{"formula": "cleavage of adsorbed SiBrCl2 into adsorbed SiCl2 and one Br adatom on the Si-terminated (021) face of TiSi2 in the C49 structure (lattice constants ordered a < c < b)", "xc": "rev-vdW-DF2", "TS Si···Br distance (bond cleavage) [Å]": 3.43, "rigid-slab imaginary frequency at the first-order saddle point, given as a positive number [cm-1]": 86, "net QTAIM charge on the adsorbate in the transition state [e]": -0.86, "ZPE difference between transition state and initial state [eV]": -0.02}